According to PBEsol on r²SCAN geometries, Cr in solid solution in CoSi2 (Fm-3m) (Δμ_i ≤ 0 and vacancy E_f ≥ 0 as the only bounds on the rich limits, no limits from other compounds) (remark: the same calculation in r2SCAN missed its lab check; this route is in doubt) has a Co-rich equilibrium activation enthalpy of diffusion via V_Co, with its most stable site as the zero of energy of 6.72 eV and an equilibrium activation energy for diffusion by the Co vacancy mechanism, relative to its most stable site (Si-rich limit) of 3.25 eV.